Calculated properties

Calculations on Nb2PtAl3 in P63/mmc with DFT-r2SCAN yield a resistivity × MFP, worst axis of 46.6 ×10⁻¹⁶ Ω m².
Calculations on Ca2N2F in C2/c with DFT-r2SCAN yield a rigidity modulus of 37.9 GPa, an E-modulus of 96.7 GPa, a transverse contraction ratio of 0.28, a volumetric mass density of 2.86 g/cc, a modulus of hydrostatic compression of 70.8 GPa and a Ranganathan–Ostoja-Starzewski anisotropy index of 0.30.
Calculations on Pd₂AgAs in P4/mmm, No. 123 with DFT-r2SCAN yield an interband part of Im ε(ω) at a photon energy of 0.5 eV of 66, an interband part of Im ε(ω) at a photon energy of 0.75 eV of 43, an interband part of Im ε(ω) at a photon energy of 1 eV of 20, an interband part of Im ε(ω) at a photon energy of 1.25 eV of 19, an interband part of Im ε(ω) at a photon energy of 1.5 eV of 28 and an interband part of Im ε(ω) at a photon energy of 2 eV of 18.
Calculations on La₂PdIn in P4/mmm, No. 123 with DFT-r2SCAN yield an interband part of Im ε(ω) at a photon energy of 3 eV of 10 and an interband part of Im ε(ω) at a photon energy of 5 eV of 8.2.
Calculations on distorted-rutile niobium dioxide in I4₁/a, No. 88 with DFT-r2SCAN yield a mean Bader charge on niobium atoms of 2.46 e and a mean Bader charge on oxygen atoms of -1.23 e.
With DFT-r2SCAN, we obtain for In₂MoTeO₈ in Cmmm, No. 65 an interband part of Im ε(ω) at a photon energy of 3 eV of 0.32 and an interband part of Im ε(ω) at a photon energy of 5 eV of 2.8.
With DFT-r2SCAN, we obtain for Sc₃ZrZn₄ in P4/mmm, No. 123 an occupation n_3d per Sc atom of 2.1, a barycentre of the filled part of the Sc 3d band referenced to the Fermi energy of -1.57 eV, an occupation n_4d per Zr atom of 3.6, a barycentre of the filled part of the Zr 4d band referenced to the Fermi energy of -1.58 eV, an occupation n_3d per Zn atom of 9.9 and a barycentre of the filled part of the Zn 3d band referenced to the Fermi energy of -7.22 eV.
With DFT-r2SCAN, we obtain for LaZnGe in P6₃/mmc, No. 194 a resistivity × MFP, worst axis of 88.5 ×10⁻¹⁶ Ω m².
Calculations on C₁₃H₁₉NO₃ in P2₁, No. 4 with DFT-HSE06 yield a theoretical band gap of 4.52 eV.
Calculations on LiTlPu₂Te₄ in Cm, No. 8 with r2SCAN+rVV10 yield a NN Li–Te separation of 2.68 Å, a NN Pu–Te separation of 3.10 Å and a NN Tl–Te separation of 3.40 Å.
Calculations on Ag₇Te₃S in Cm, No. 8 with DFT-r2SCAN yield an occupation n_3p per S atom of 5.0 and a barycentre of the filled part of the S 3p band referenced to the Fermi energy of -3.13 eV.
With DFT-r2SCAN, we obtain for Rb₂K₃NaF₆ in C2/m, No. 12 a NN Na–F separation of 2.42 Å, a NN K–F separation of 2.59 Å and a NN Rb–F separation of 2.74 Å.
With DFT-r2SCAN, we obtain for Ta2Ni3Ga in P63/mmc an elastic modulus c11 of 343 GPa, an elastic modulus c12 of 136 GPa, an elastic modulus c13 of 165 GPa, an elastic modulus c33 of 366 GPa and an elastic modulus c44 of 89.4 GPa.
With DFT-r2SCAN, we obtain for Li₂Cu₂TiS₄ in I4̄2m, No. 121 an effective mass of electrons in the (001) plane of 1.9 m0 and an electron effective mass along c of 9.1 m0.
Calculations on CaYCuAu in Amm2, No. 38 with DFT-r2SCAN yield an interband part of Im ε(ω) at a photon energy of 0.5 eV of 79, an interband part of Im ε(ω) at a photon energy of 0.75 eV of 63, an interband part of Im ε(ω) at a photon energy of 1 eV of 39, an interband part of Im ε(ω) at a photon energy of 1.25 eV of 29, an interband part of Im ε(ω) at a photon energy of 1.5 eV of 19 and an interband part of Im ε(ω) at a photon energy of 2 eV of 9.5.
Calculations on LaTiSe₃ in Pnma, No. 62 with r2SCAN shifted to the HSE06 gap yield a theoretical absorption edge offset above E_g of 0.03 eV, a direct-transition absorption onset at α = 10 × 10⁴ cm⁻¹ of 1.94 eV, a direct absorption coefficient at 589 nm of 16 per μm and an ideal solar cell efficiency for a 0.5 μm thick absorber with direct absorption only of 31.4 %.
Calculations on IrSbSe in P2₁/c, No. 14 with DFT-r2SCAN yield an E_form of -0.53 eV atom⁻¹.
With DFT-r2SCAN, we obtain for Tl₂Cr₃S₆ in C2/m, No. 12 a volume of 21.3 A^3/atom.
With DFT-r2SCAN, we obtain for triclinic tin(II) pyrophosphate an occupation n_5s per Sn atom of 1.7, a mean energy of the filled tin 5s states measured from the valence band edge of -3.59 eV, an occupation n_5p per Sn atom of 1.0, a mean energy of the filled tin 5p states measured from the valence band edge of -3.86 eV, an occupation n_3p per P atom of 1.1 and a mean energy of the filled phosphorus 3p states measured from the valence band edge of -6.47 eV.
Calculations on olivine-type NaLuSiO₄ with r2SCAN shifted to the HSE06 gap yield a direct-transition absorption onset at α = 1 × 10⁴ cm⁻¹ of 6.62 eV, a theoretical absorption edge offset above E_g of 0.48 eV, a direct-transition absorption onset at α = 10 × 10⁴ cm⁻¹ of 7.94 eV, a direct absorption coefficient at 589 nm of 0.00 per μm and an ideal solar cell efficiency for a 0.5 μm thick absorber with direct absorption only of 0.0 %.
Calculations on Mg3CrRh4 in P4/mmm with DFT-r2SCAN yield a Fermi-level DOS projected onto Cr 3d orbitals (per eV per Cr atom) of 0.68 and a Fermi-level DOS projected onto Rh 4d orbitals (per eV per Rh atom) of 0.45.
Calculations on C₁₀H₁₇Cl₄N₃V in P1̄, No. 2 with DFT-HSE06 yield a theoretical minimum vertical gap between the valence and conduction bands of 3.54 eV.
With DFT-HSE06, we obtain for BSCl in Pnma, No. 62 a theoretical minimum vertical gap between the valence and conduction bands of 3.83 eV and a theoretical SOC-corrected band gap of 3.83 eV.
Calculations on Ba₂GePo₂S₂ in P2₁/m, No. 11 with r2SCAN+rVV10 yield a NN Ge–S separation of 2.24 Å, a NN Ge–Po separation of 2.67 Å and a NN Ba–S separation of 3.18 Å.